Cu_Al-V_Al pair in Cu<sub>2</sub>Al<sub>3</sub> in P-3m1, No. 164 was studied in DFT (r2SCAN) (remark: this method missed its lab check on diffusion in compounds; its lowest form is Cu vacancy plus 2 × Cu on Al's site; a lower path may exist), where its activation energy for c-axis migration, measured from the lowest-lying metastable configuration on the path equals 0.89 eV.